Mn$_{3}$O [P6$_{3}$22] by rMS-RPBEl (remark: not the ground state) => DOS within ~0.2 eV of E$_{F}$ 0.753 states/eV per atom, spin polarization near E$_{F}$ -35.82 %, largest single-site spin moment (m$_{max}$) 3.819 μB
Zn$_{5}$Au [F$\bar{4}$3m] by r²SCAN => DOS within ~0.2 eV of E$_{F}$ 0.316 states/eV per atom, E − E(Cmmm) 66.82 meV per atom